Calculated properties

r2SCAN meta-GGA run on Sr2Sn2AsP (Pm) (remark: doubtful) finished: energy of mixing from SrSnAs and SrSnP in the Cmcm structure = 8.510 meV/atom